Computed values

Task: estimate the HSE06 result for tetragonal Ag4Zn5 (1 0 0) [I4/mmm] (t_film = 4.1 Å).
Answer: calculated energy band gap 0.00 eV

Q: What does PBEsol give for the (110) surface of AuCu8 [I4/mmm] (10.9 Å film) (remark: doubtful)?
A: The electronic DOS in a window of about ±0.2 eV centered on the Fermi energy is 0.350 states/eV per atom.

Q: What does optB88-vdW give for neutral H at an interstitial site in hexagonal Cu15Ni [P-6m2] (in the copper-rich limit, using a cell of 48 atoms) (remark: doubtful: it includes the strain energy of another functional's geometry)?
A: The defect formation enthalpy ΔHf is 0.24 eV.

Task: estimate the PBEsol result for ZnSnO3 [R32].
Answer: C13 110.7 GPa, C33 248.1 GPa, C44 52.57 GPa and Poisson's ratio (Voigt–Reuss–Hill average) 0.352

Q: What does LAK give for tetragonal HfIr2Sb2Zr [P-42m] (remark: doubtful: it includes the strain energy of another functional's geometry)?
A: The ΔH_mix relative to HfIrSb (P-42m) and ZrIrSb (P-42m) is -7.405 meV/atom.

Q: What does r2SCAN give for orthorhombic AuCa3Pt2 (1 0 0) [Cmmm] (t_film = 4.9 Å)?
A: The average distance from each atom to its closest neighbor is 2.895 Å, the film thickness t from the outermost nuclear positions is 2.874 Å and the shortest interatomic distance is 2.846 Å.

Task: estimate the PET-OMat-S (machine-learned potential) result for MoRuNi [P21/m].
Answer: cell volume per atom 13.4 Å³ per atom

Task: estimate the r2SCAN result for neutral Nb on the Zr site (site 1 of 2) in rhombohedral N5NbZr4 [R-3m] (30-atom simulation cell, with respect to the elemental phases).
Answer: defect formation enthalpy ΔHf 1.35 eV